Computed values

compound & space group & theory & remark & magnetic moment per atom [μB per atom] \\
\hline
orthorhombic PdBe2 & Fddd, No. 70 & r2SCAN & - & 0.0 \\
orthorhombic Na3Ca2TaO6 & Fddd, No. 70 & HSE06 & - & 0.0 \\
U2PtAl3 & P63/mmc & r2SCAN & - & 0.7 \\
monoclinic SrCa7Zr12O32 & Cm, No. 8 & r2SCAN & - & 0.0 \\
orthorhombic LiV2N3 & Cmcm, No. 63 & r2SCAN & the magnetic order is undecided & 0.0 \\
monoclinic Zn2SeO5 & C2/c, No. 15 & r2SCAN & - & 0.0 \\
rhombohedral CaPt & R-3m, No. 166 & r²SCAN+rVV10 & - & 0.0 \\
ScSiTe3 & P21/m & r²SCAN+rVV10 & - & 0.0 \\
cubic Cu6SnO8 & Fm-3m, No. 225 & r2SCAN & - & 0.0 \\
Pb16Ti15MoO48 & Fmm2 & r2SCAN & - & 0.0 \\
orthorhombic NbSi & Immm, No. 71 & r2SCAN & - & 0.0 \\
tetragonal CaAg2Zn9 & I41/amd, No. 141 & r2SCAN & - & 0.0 \\
monoclinic SrCu2Sn2 & C2/m, No. 12 & r2SCAN & - & 0.0 \\
Sc5AsSe4 & I4/m & r²SCAN+rVV10 & - & 0.0 \\
orthorhombic Sr7Mg16PtO24 & Fmm2, No. 42 & PBE0 & - & 0.0 \\
triclinic Ca3Al2TiSi3O13F2 & P-1, No. 2 & r2SCAN & - & 0.0 \\